Ca2NCl [P63/mmc], neutral Cl vacancy, 32-atom cell, from the pure elements by DFT-r2SCAN → formation energy E<sub>f</sub> 4.96 eV
Pb6S2Se3Te [P-1], neutral Se vacancy (site 2 of 2), 36-atom cell, from the pure elements by SevenNet-l3i5 (machine-learned potential) → formation energy E<sub>f</sub> 1.95 eV
K<sub>3</sub>Ta<sub>2</sub>PbO<sub>9</sub> (potassium tantalum lead oxide) [P-3m1, No. 164], neutral vacant K site (site 1 of 2), 30-atom simulation cell, with respect to the elemental phases by DFT-PBEsol → formation energy E<sub>f</sub> 4.85 eV
Rh<sub>2</sub>CuSi (rhodium copper silicide) [P4/mmm, No. 123], neutral interstitial He atom, 32-atom simulation cell, with respect to the elemental phases by DFT-PBEsol → formation energy E<sub>f</sub> 4.07 eV
orthorhombic barium metaplumbate, neutral interstitial Xe atom, 30-atom simulation cell, with respect to the elemental phases by BEEF-vdW (remark: doubtful: it includes the strain energy of another functional's geometry) → formation energy E<sub>f</sub> 8.80 eV
intermetallic Sc<sub>2</sub>Mn<sub>3</sub>Fe [P6<sub>3</sub>/mmc, No. 194], neutral Mn antisite on the Fe site, 36-atom simulation cell, with respect to the elemental phases by DFT-r2SCAN (remark: doubtful) → formation energy E<sub>f</sub> -2.97 eV
ordered W<sub>1.5</sub>Mo<sub>0.5</sub>CuAl<sub>5</sub> [P4/mmm, No. 123], neutral vacant W site (next to 8 Al and 4 Cu), 32-atom simulation cell, with respect to the elemental phases by N12 (remark: doubtful: it includes the strain energy of another functional's geometry) → formation energy E<sub>f</sub> 1.76 eV
As<sub>2</sub>In<sub>6</sub>NP<sub>3</sub> [Cm, No. 8], neutral vacant P site (site 2 of 3), 36-atom simulation cell, with respect to the elemental phases by vdW-DF2 (remark: doubtful: it includes the strain energy of another functional's geometry) → formation energy E<sub>f</sub> 0.79 eV
LaNiAgSi<sub>2</sub> (lanthanum nickel silver silicide) [P4/nmm, No. 129], neutral vacant Ag site, 30-atom simulation cell, with respect to the elemental phases by DFT-r2SCAN → formation energy E<sub>f</sub> 1.47 eV
RbCl<sub>2</sub> (rubidium chloride) [I4/mmm, No. 139], neutral interstitial Ar atom, supercell of 30 atoms, under rubidium-rich conditions by DFT-r2SCAN → formation energy E<sub>f</sub> 0.09 eV
TaW [P-1], neutral N interstitial, 32-atom cell, W-rich by vdW-DF (remark: doubtful: it includes the strain energy of another functional's geometry) → formation energy E<sub>f</sub> -1.47 eV
InGa3S4 [R3m], neutral In-on-S antisite (site 2 of 4), 32-atom cell, from the pure elements by rVV10 (remark: doubtful) → formation energy E<sub>f</sub> 2.82 eV